TiZr3Ga2 (Fmm2) by SCAN (remark: doubtful: it includes the strain energy of another functional's geometry) -> E_f -0.50 eV per atom